Simulation summary

1. orthorhombic InAlS3 in Cmc21, two-dimensional (2D) nanosheet, 1 layer: HSE06+D3 cleavage energy E_cl 0.21 J m⁻²